Calculations on CsPbI$_{2}$Br in Pmmm (starting from the P21/m structure) with revPBE+D3 yield an energy difference ΔE with respect to the Pmmm phase of -0.01 meV atom⁻¹.

Calculations on MnCo$_{3}$ in Pm$\bar{3}$m with MEAM (force field) (remark: not the ground state) yield an energy difference ΔE with respect to the Pmmm phase of -13.19 meV atom⁻¹.

Calculations on Mg3ZnO4 in P4/mmm with PBE+D3 yield an energy difference ΔE with respect to the Pmmm phase of 1.20 meV atom⁻¹.

Calculations on ordered PbS$_{0.5}$Se$_{0.5}$ in R$\bar{3}$m with PET-OMat-S (machine-learned potential) yield an energy difference ΔE with respect to the Pmmm phase of -2.86 meV atom⁻¹.

Calculations on RbPbI$_{2}$Br in P4/mmm with DFT-PBE (remark: doubtful: it includes the strain energy of another functional's geometry) yield an energy difference ΔE with respect to the Pmmm phase of -12.44 meV atom⁻¹.